Simulation summary

Q: What does r2SCAN give for wurtz-stannite Cu2HgSiS4?
A: The mean Bader basin volume V_Bader of Cu is 13.8 Å^3, the mean Bader basin volume V_Bader of Hg is 23.1 Å^3, the mean Bader basin volume V_Bader of Si is 6.1 Å^3 and the mean Bader basin volume V_Bader of S is 24.2 Å^3.